{"compound": "added Ge atom in a-Ta4N5", "system": "geometry-optimized from the largest cavities, site average", "method": "PBEsol on r2SCAN geometries", "remark": "the same calculation in r2SCAN missed its lab check; a learned potential made the glass; other atoms move most in some hops; the glass settled further at some sites; some hops end in hardly any well; single hops understate the barrier to diffusion", "activation energy of the lowest-barrier elementary jump [eV]": 2.01, "solution energy at the saddle point of the lowest-barrier hop, relative to bulk Ge [eV]": 2.78}